Computed values

[r²SCAN] Ta2Ir2AlSb(110) slab [No. 122], d_slab = 10.7 Å: WF = 4.38 eV
[HSEsol] VW3Cr4(110) slab [No. 123], d_slab = 4.2 Å: WF = 4.84 eV
[HSE03+SOC] IrRhGe4(100) slab [No. 141], d_slab = 8.3 Å: WF = 4.69 eV
[rVV10] NbWSSe3 [Pmn21], sheet, 4 layers (remark: doubtful): WF = 5.65 eV
[HSEsol] RuCoGaGe [F-43m], (110) surface, 6.2 Å film: WF = 4.84 eV
[r²SCAN] BaIrIn2(11-20) slab [No. 160], d_slab = 4.7 Å: WF = 2.81 eV
[MGGAC] BaCu2Si [P63/mmc], (10-10) surface, 10.7 Å film: WF = 2.70 eV
[r²SCAN] ZrPtGe(11-20) slab [No. 186], d_slab = 8.6 Å: WF = 4.49 eV